When laurionite-type barium hydroxide iodide is calculated with HSE06 hybrid DFT, the theoretical smallest valence-to-conduction band separation at the same k-point is 5.27 eV, the theoretical E_g^SOC is 4.95 eV and the theoretical direct gap E_g,dir with spin-orbit coupling included is 4.95 eV.
When hexagonal K₅CuAs₂ (P6₃/mmc) is calculated with HSE06 hybrid DFT, the theoretical smallest valence-to-conduction band separation at the same k-point is 1.05 eV and the theoretical E_g^SOC is 1.00 eV.
We ran HSE06 hybrid DFT on triclinic C₁₆H₁₀FNOS (P-1) and found that its theoretical smallest valence-to-conduction band separation at the same k-point is 3.33 eV and its theoretical E_g^SOC is 3.20 eV.
We ran HSE06 hybrid DFT on tetragonal Cs₂VOF₅ (I4mm) and found that its theoretical smallest valence-to-conduction band separation at the same k-point is 4.95 eV and its theoretical E_g^SOC is 4.93 eV.